orthorhombic LaScO3, self-localized hole by r2SCAN -> energy gain upon self-trapping 0.35 eV, Et − Ev 1.16 eV, distortion energy E_dist 0.81 eV, activation energy for hopping 0.17 eV
AgAuCl4 (C2/c), self-localized hole by r²SCAN+rVV10 -> energy gain upon self-trapping 0.12 eV, Et − Ev 0.49 eV, distortion energy E_dist 0.37 eV, activation energy for hopping 0.08 eV
RbPaS3 (Pm-3m), self-localized hole by r²SCAN+rVV10 (remark: no self-trapped carrier was found) -> energy gain upon self-trapping 0.00 eV
beta-ZnC2O4, electron trapped by its own lattice distortion by r2SCAN -> energy gain upon self-trapping 1.29 eV, depth of the level below the bottom of the conduction band 2.71 eV, distortion energy E_dist 1.42 eV